{"formula": "rhombohedral Sc5Sb4S", "sg": "R-3m", "xc": "r2SCAN+rVV10", "spectral bandwidth of optical hyperbolicity [eV]": 0.08, "C*": 3, "perceptual lightness L*": 71.6, "a* (CIE 1976 L*a*b*)": -1, "b* color value (+ yellow, − blue)": 2, "minimum plasma frequency over polarization directions [eV]": 1.76}
{"formula": "SnS2", "sg": "Fd-3m", "xc": "HSE06", "calculated direct band gap [eV]": 2.16, "calculated E_g^SOC [eV]": 2.01, "lab value": "SnS2 (CdI2 type, P-3m1): smallest direct gap = 2.88 eV (single crystal, forbidden direct transitions, optical absorption); SnS2 (hexagonal, P-3m1): band gap = 2.3 eV"}
{"formula": "MgTeO4", "sg": "P2/c", "xc": "HSE06", "E_form [eV/atom]": -1.6}
{"formula": "Mg5(PO4)3F", "sg": "P63/m", "xc": "r2SCAN", "G-modulus [GPa]": 63, "modulus of elasticity in tension [GPa]": 160}
{"formula": "alpha-ThC2", "sg": "C2/c", "xc": "r2SCAN", "magnetization M [μB per atom]": 0.0}
{"formula": "orthorhombic IrNiP", "sg": "Pnma", "case": "spin-orbit: if heavy", "xc": "the Boltzmann equation for a metal (r2SCAN, scaled by Ziman's formula, with PBEsol's spin-orbit correction)", "phonon contribution to the resistivity at 77 K from Ziman's formula with the r2SCAN functional and any spin-orbit coupling (SOC) correction [uOhm cm]": 8.40}
{"formula": "Sc3AsTe2", "sg": "C2/m", "case": "(131) surface", "xc": "r2SCAN", "E_vac − E_F [eV]": 3.4}
{"formula": "orthorhombic Al10Ir2Ca", "sg": "Cmcm", "case": "(021)-oriented surface", "xc": "r2SCAN", "specific surface energy [J/m2]": 1.3}
{"formula": "tetragonal Zn2CdMgSe4", "sg": "I-42m", "case": "(102)-oriented surface", "xc": "r2SCAN", "IP [eV]": 6.1}
{"formula": "Ca3Al2O6", "sg": "I4/mmm", "xc": "r2SCANh", "remark": "without LO-TO splitting", "highest optical phonon frequency at Γ [1/cm]": 791}
{"formula": "tetragonal Zn3CoSc4", "sg": "P4/mmm", "xc": "r2SCAN", "bulk modulus K [GPa]": 86}
{"formula": "tetragonal CdBeSi2P4", "sg": "I-4", "xc": "phonons at Γ and the response to a field (r2SCAN)", "static permittivity entered in the AMSET transport calculation": 11.2, "effective polar-optical-phonon (POP) energy [meV]": 55}
{"formula": "orthorhombic Y2CaO4", "sg": "Pnma", "xc": "HSE06", "calculated energy band gap [eV]": 5.4}
{"formula": "beta-sodium aluminum dioxide", "xc": "Boltzmann equation in r2SCAN", "Wigner coherence term as a fraction of the total lattice thermal conductivity at 300 K (r2SCAN, Boltzmann transport) [%]": 6.00, "highest-to-lowest directional ratio of lattice thermal conductivity κ_l at 300 K obtained by solving the BTE with r2SCAN force constants": 1.43, "minimum over directions of the lattice thermal conductivity κ_l at 300 K from r2SCAN Boltzmann transport [W m-1 K-1]": 7.52, "r2SCAN BTE mode-averaged phonon linewidth normalized by frequency at 300 K [%]": 1.80, "average lattice thermal conductivity at 300 K (r2SCAN) [W m-1 K-1]": 9}
{"formula": "CoP2O6", "sg": "C2/c", "xc": "HSE06, on the structure from r2SCAN+U, of the electrons alone, at long wavelengths", "HSE06 refractive index": 1.634, "Δn (HSE06)": 0.019}
{"formula": "orthorhombic diruthenium trisilicide", "xc": "r2SCAN", "ρ [g/cm^3]": 6.93, "decomposition energy ΔE_d (compound minus competing phases) [meV/atom]": -20, "E_coh per atom [eV/atom]": 5.94, "lab value": "density = 6.96 g/cm³ (300 K)"}
{"formula": "orthorhombic BeCd3S4", "sg": "Pmn2_1", "xc": "r2SCAN+rVV10 with the gap of HSE06, with independent particles", "imaginary refractive index k of the film at 633 nm": 0.00, "film RI at 633 nm": 2.39}
{"formula": "monoclinic HfS2Cl2", "sg": "C2/m", "xc": "r2SCAN+D4", "lattice thermal conductivity along the most conductive direction at 300 K (dispersion-corrected r2SCAN) [W m-1 K-1]": 9.1}
{"formula": "monoclinic Cu3BiSe4", "sg": "Cm", "xc": "HSE06", "magnetization M [μB per atom]": 0.0}
{"formula": "tetragonal HfMgN2", "sg": "I4_1/amd", "xc": "DD-RSH-CAM with spin-orbit coupling", "calculated DD-RSH-CAM minimum direct gap minus fundamental gap [eV]": 0.00}
{"formula": "orthorhombic NiFe2", "sg": "Cmcm", "case": "(021)-oriented surface", "xc": "r2SCAN", "E_vac − E_F [eV]": 4.0}
{"formula": "rhombohedral InKO2", "sg": "R-3m", "xc": "r2SCANh", "calculated direct band gap [eV]": 3.81, "calculated E_g^SOC [eV]": 3.67, "ρ [g/cm^3]": 5.38, "decomposition energy ΔE_d (compound minus competing phases) [meV/atom]": -117}
{"formula": "monoclinic Ru3Ba2O10", "sg": "C2/m", "xc": "r2SCAN", "ρ [g/cm^3]": 6.29, "decomposition energy ΔE_d (compound minus competing phases) [meV/atom]": 24, "E_coh per atom [eV/atom]": 5.13, "density of states at the Fermi level [per eV per atom]": 0.32}
{"formula": "monoclinic TiZnGd2O6", "sg": "P2_1/c", "xc": "derived from displacements and Berry phases for the dielectric response (r2SCAN+U)", "average frequency ω_avg of the polar lattice vibrations [1/cm]": 203}
{"formula": "tetragonal NaYMo2O8 (sodium yttrium double molybdate)", "sg": "I-4", "xc": "r2SCAN+rVV10, without spin-orbit coupling, over all directions", "electron effective mass m* [m_0]": 2.64}
{"formula": "orthorhombic Mn3NiMgO8", "sg": "Pmn2_1", "xc": "r2SCAN+U", "G-modulus [GPa]": 72, "modulus of elasticity in tension [GPa]": 188}
{"formula": "YCo3", "sg": "R-3m", "case": "(0001) surface", "xc": "r2SCAN", "E_vac − E_F [eV]": 2.8}
{"formula": "Ca3MnO4", "sg": "R-3m", "xc": "r2SCAN", "E_form [eV/atom]": -2.9}
{"formula": "rhombohedral Sb8Te9", "sg": "R-3m", "xc": "HSE06+D3", "4-phonon scattering normalised by total scattering for heat-transporting modes at 300 K (phonon Boltzmann equation, HSE06 hybrid DFT) [%]": 8.2, "phonon MFP at 50% of cumulative κ_L at 300 K from the HSE06 Boltzmann transport equation [nm]": 11.1}
{"formula": "perovskite potassium magnesium hydride", "xc": "r2SCAN", "E_form [eV/atom]": -0.4}
{"formula": "orthorhombic Tl3Ca7O2", "sg": "Cmmm", "xc": "r2SCAN", "spectral bandwidth of optical hyperbolicity [eV]": 0.18, "C*": 5, "perceptual lightness L*": 72, "a* (CIE 1976 L*a*b*)": 5, "b* color value (+ yellow, − blue)": 1, "minimum plasma frequency over polarization directions [eV]": 1.58}
{"formula": "monoclinic GaZnAgTe3", "sg": "Cm", "xc": "r2SCAN's bands fitted to HSE06's (with spin-orbit coupling)", "band-gap energy of the bands employed, from HSE06 with spin-orbit coupling (SOC) [eV]": 0.78}